crystal  symmetry  case  method  remark  result  expt.
InY₃C  Pm3̄m  -  r2SCAN+rVV10  -  atomic volume 24 Å³/atom  -
ZnSr₂O₃  C2/c  -  r²SCAN  -  volumetric mass density 5.30 g/cm³; ΔE vs. competing phases 10 meV/atom; cohesive energy per atom 4.79 eV per atom  -
MgHg2Se2S  Cmc21  -  r2SCAN+rVV10  -  lowest optical phonon frequency ω_opt(Γ) 21 cm⁻¹; ω_max(Γ) with LO–TO splitting 377 cm⁻¹  -
Cu₃PbO₆  C2/m  -  r²SCAN  -  volumetric mass density 6.45 g/cm³; ΔE vs. competing phases 123 meV/atom; cohesive energy per atom 3.79 eV per atom; total density of states (TDOS) at E_F 0.10 per eV per atom  -
L12 Ni₃Mn  Pm3̄m  (111)-oriented surface  r²SCAN  -  r²SCAN adsorption energy of H -0.66 eV; r²SCAN adsorption energy of O -0.34 eV; r2SCAN adsorption energy of H relative to that of O -0.32 eV  -
Gd8Lu7GaO24  P-1  -  r²SCAN  the magnetic order is undecided  site magnetic moment (max.) 6.85 μ_B; net magnetization 0.00 T; min(E_non-FM) − E_FM -1 meV per magnetic atom  -
ZnBeGe2N4  I-4  -  MS2  -  magnetization M 0.0 μB/atom  -
Ga₃ZrY  Cmcm  -  r²SCAN  -  ΔH_f -0.6 eV per atom  -
wurtzite ZnSe  -  -  r2SCANh  -  calculated E_gap 2.5 eV  band gap 2.8 eV (wurtzite, 300 K, direct)
VCu₁₆Sr₇O₂₄  P1  -  r2SCAN+U  -  atomic volume 13 Å³/atom  -
Ni₁₀SrAs₆  Pnma  -  r²SCAN  -  volumetric mass density 7.58 g/cm³; ΔE vs. competing phases -6 meV/atom; cohesive energy per atom 4.28 eV per atom; total density of states (TDOS) at E_F 0.51 per eV per atom  -
Ba2Mg12Zn7  P-6  -  r²SCAN  -  magnetization M 0.0 μB/atom  -